{"compound": "O vacancy in an a-HfO2 stack contacted on both sides by TaN(001) electrodes", "system": "3.8 Å from the electrode's outer plane at interface 1, in the amorphous HfO2, at a site bonded to 3 Hf, 8.0×10¹³ per cm²", "method": "HSE06", "remark": "one site in one model; not checked against measurements", "E^f at EF of the metal electrode, vs. O2 molecules [eV]": 5.81, "reaction energy for O scavenging from this site by the electrode, interstitial incorporation in its interior (negative = exothermic) [eV]": 5.28, "ΔE(O at this site + existing V_N in electrode → O on the N site), negative if downhill [eV]": 4.28, "ΔE_seg of O from this site to the nearer interface (negative = favourable) [eV]": 0.77}
{"compound": "an O vacancy in a stack of amorphous Al2O3 between W(110) electrodes with 6.2 more O per nm²", "system": "1.4 Å from the electrode's outer plane at interface 2, at a site bonded to 1 Al + 3 W, 8.8×10¹³ per cm²", "method": "PBEsol", "remark": "one site in one model; not checked against measurements", "E^f at EF of the metal electrode, vs. O2 molecules [eV]": 4.09, "reaction energy for O scavenging from this site by the electrode, interstitial incorporation in its interior (negative = exothermic) [eV]": 4.25, "ΔE_seg of O from this site to the nearer interface (negative = favourable) [eV]": 0.10}
{"compound": "an O vacancy in a stack of monoclinic HfO2(001) between Ti3AlC(001) electrodes", "system": "4.9 Å from the electrode's outer plane at interface 1, in the monoclinic HfO2, at a site bonded to 3 Hf, 7.5×10¹³ per cm²", "method": "HSE06", "remark": "one site in one model; includes a false magnetism of the electrode; not checked against measurements", "E^f at EF of the metal electrode, vs. O2 molecules [eV]": 6.51, "reaction energy for O scavenging from this site by the electrode, interstitial incorporation in its interior (negative = exothermic) [eV]": 2.52, "ΔE(O at this site + existing V_C in electrode → O on the C site), negative if downhill [eV]": 1.24, "ΔE_seg of O from this site to the nearer interface (negative = favourable) [eV]": 1.15}
{"compound": "substitutional Si on the Hf site in the TiN(001)/m-HfO2(010)/TiN(001) MIM stack, O-rich by 7.5 per nm²", "system": "3.4 Å from the electrode's outer plane at interface 1, in the monoclinic HfO2, at a site bonded to 7 O, 9.4×10¹³ per cm²", "method": "PBEsol", "remark": "one site in one model; the defect moves or rebonds away from this site; includes a wider rearrangement of the stack; not checked against measurements", "formation energy with electrons exchanged at the electrode Fermi level and atoms exchanged with silicon and hcp hafnium [eV]": 3.27}
{"compound": "H_i in an amorphous-HfO2 stack bounded by W(110) electrodes, with 6.2 more O atoms per nm²", "system": "3.8 Å inside the electrode from interface 1, 8.8×10¹³ per cm²", "method": "HSE06", "remark": "one site in one model; not checked against measurements", "E^f at EF of the metal electrode, vs. H2 molecules [eV]": 0.74}
{"compound": "H substituting for O in a stack of amorphous SiO2 sandwiched between TiN(001) electrodes, with 1.7 nm⁻² of excess O", "system": "2.0 Å from the electrode's outer plane at interface 1, at a site bonded to 2 Si + 1 Ti, 8.6×10¹³ per cm²", "method": "PBEsol", "remark": "one site in one model; not checked against measurements", "defect formation energy, EF set by the metal electrode, μ from the total energies of the H2 and O2 molecules [eV]": 4.96}
{"compound": "interstitial O in a stack of orthorhombic Hf0.5Zr0.5O2 between TiN(111) electrodes with 5.6 more O per nm²", "system": "7.5 Å from the electrode's outer plane at interface 1, in the orthorhombic Hf0.5Zr0.5O2, 6.3×10¹³ per cm²", "method": "HSE06", "remark": "one site in one model; run without spin; only one void was searched; not checked against measurements", "E^f at EF of the metal electrode, vs. O2 molecules [eV]": -4.18}
{"compound": "La on Mo's site in a stack of amorphous Al2O3 between Mo(110) electrodes", "system": "0.8 Å from the electrode's outer plane at interface 1, at a site bonded to 3 Al + 10 Mo, 8.9×10¹³ per cm²", "method": "LAK", "remark": "one site in one model; includes a wider rearrangement of the stack; not checked against measurements", "formation energy at the electrode's Fermi level (against double hcp La and bcc Mo) [eV]": 1.02}
{"compound": "substitutional C_O in the O-enriched (+5.6 O/nm²) Mo(110)/m-HfO2(010)/Mo(110) junction", "system": "10.0 Å from the electrode's outer plane at interface 1, in the monoclinic HfO2, at a site bonded to 3 Hf, 9.4×10¹³ per cm²", "method": "LAK", "remark": "one site in one model; includes a wider rearrangement of the stack; a lone defect's would differ; not checked against measurements", "ΔE_form (Fermi level of the electrode, bulk graphite and O2 molecule references) [eV]": 8.60}
{"compound": "Si on Zr's site in a stack of orthorhombic Hf0.5Zr0.5O2 between W(001) electrodes with 6.0 more O per nm²", "system": "3.5 Å from the electrode's outer plane at interface 1, in the orthorhombic Hf0.5Zr0.5O2, at a site bonded to 7 O, 7.5×10¹³ per cm²", "method": "HSE06", "remark": "one site in one model; the defect moves or rebonds away from this site; includes a wider rearrangement of the stack; a hybrid's energy for a metal is a doubtful reference; not checked against measurements", "formation energy with electrons exchanged at the electrode Fermi level and atoms exchanged with silicon and hcp zirconium [eV]": 3.64}
{"compound": "an O vacancy in a stack of monoclinic ZrO2(010) between TiN(001) electrodes with 5.5 more O per nm²", "system": "2.0 Å from the electrode's outer plane at interface 2, at a site bonded to 1 Ti + 2 Zr, 9.2×10¹³ per cm²", "method": "r2SCAN", "remark": "one site in one model; the defect moves or rebonds away from this site; includes a wider rearrangement of the stack; not checked against measurements", "E^f at EF of the metal electrode, vs. O2 molecules [eV]": 2.78, "scavenging energy of this site's O into the electrode onto an inner N site, the displaced N moving towards or into the interface (negative if favorable) [eV]": 1.92, "ΔE(O at this site + existing V_N in electrode → O on the N site), negative if downhill [eV]": -2.07, "ΔE_seg of O from this site to the nearer interface (negative = favourable) [eV]": 0.91}
{"compound": "N substituting for O in a stack of amorphous Al2O3 sandwiched between TiN(001) electrodes, with 5.2 nm⁻² of excess O", "system": "9.0 Å from the electrode's outer plane at interface 1, in the amorphous Al2O3, at a site bonded to 3 Al, 8.6×10¹³ per cm²", "method": "r2SCAN", "remark": "one site in one model; not checked against measurements", "defect formation energy, EF set by the metal electrode, μ from the total energies of the N2 and O2 molecules [eV]": 5.01}
{"compound": "Al substituting for Si in a stack of amorphous SiO2 sandwiched between TaN(001) electrodes, with 4.0 nm⁻² of excess O", "system": "9.5 Å from the electrode's outer plane at interface 1, in the amorphous SiO2, at a site bonded to 4 O, 8.0×10¹³ per cm²", "method": "LAK", "remark": "one site in one model; includes another atom's leaving its site; includes a wider rearrangement of the stack; a lone defect's would differ; not checked against measurements", "formation energy at the electrode's Fermi level (against fcc Al and Si) [eV]": -0.46}
{"compound": "La substituting for Al in a stack of amorphous Al2O3 sandwiched between TaN(001) electrodes, with 4.8 nm⁻² of excess O", "system": "2.6 Å from the electrode's outer plane at interface 1, at a site bonded to 4 O, 8.0×10¹³ per cm²", "method": "LAK", "remark": "one site in one model; includes a wider rearrangement of the stack; not checked against measurements", "formation energy at the electrode's Fermi level (against double hcp La and fcc Al) [eV]": -0.84}
{"compound": "V_O in an Ru(0001)/a-SiO2/Ru(0001) stack with 1.1 extra O atoms per nm²", "system": "2.0 Å from the electrode's outer plane at interface 1, at a site bonded to 1 Ru + 1 Si, 10.5×10¹³ per cm²", "method": "r2SCAN", "remark": "one site in one model; not checked against measurements", "E^f at EF of the metal electrode, vs. O2 molecules [eV]": 3.68, "reaction energy for O scavenging from this site by the electrode, interstitial incorporation in its interior (negative = exothermic) [eV]": 4.63, "ΔE_seg of O from this site to the nearer interface (negative = favourable) [eV]": 0.47}
{"compound": "oxygen vacancy in Ru(0001)/a-HfO2/Ru(0001) stack", "system": "3.3 Å from the electrode's outer plane at interface 2, in the amorphous HfO2, at a site bonded to 3 Hf, 10.5×10¹³ per cm²", "method": "PBEsol", "remark": "one site in one model; not checked against measurements", "E^f at EF of the metal electrode, vs. O2 molecules [eV]": 4.25, "reaction energy for O scavenging from this site by the electrode, interstitial incorporation in its interior (negative = exothermic) [eV]": 5.04, "ΔE_seg of O from this site to the nearer interface (negative = favourable) [eV]": 1.05}
{"compound": "C_i in an amorphous-SiO2 stack bounded by Mo(110) electrodes, with 1.8 more O atoms per nm²", "system": "in the electrode's outer plane at interface 1, 8.9×10¹³ per cm²", "method": "LAK", "remark": "one site in one model; includes a wider rearrangement of the stack; not checked against measurements", "formation energy at the electrode's Fermi level (against graphite) [eV]": -0.08}
{"compound": "N vacancy in a stack of amorphous Ta2O5 sandwiched between TiN(001) electrodes, with an excess of 5.2 O per nm²", "system": "in the electrode's outer plane at interface 1, at a site bonded to 5 Ti, 8.6×10¹³ per cm²", "method": "PBEsol", "remark": "one site in one model; not checked against measurements", "E^f at EF of the metal electrode, vs. N2 molecules [eV]": 2.20}
{"compound": "Al substituting for Hf in a Pt(111)/monoclinic HfO2(010)/Pt(111) stack", "system": "3.1 Å from the electrode's outer plane at interface 1, in the monoclinic HfO2, at a site bonded to 7 O, 9.4×10¹³ per cm²", "method": "LAK", "remark": "one site in one model; the defect moves or rebonds away from this site; run without spin; not checked against measurements", "formation enthalpy at the electrode's Fermi energy, relative to fcc Al and hcp Hf metals [eV]": 1.90}